DFT results

Task: estimate the PET-OMat-S (machine-learned potential) result for Pd2CoRuSi8 (P2/m) (remark: doubtful: it relaxed to a cell whose proportions differ from the given one's by over 8%).
Answer: B_0 140 GPa